Computed values

orthorhombic Ni6Pt4YLa in Immm by r2SCAN+rVV10 (remark: doubtful: it includes the strain energy of another functional's geometry) => energy of mixing from YPt2Ni3 and LaPt2Ni3 in the P6/mmm structure 4.102 meV/atom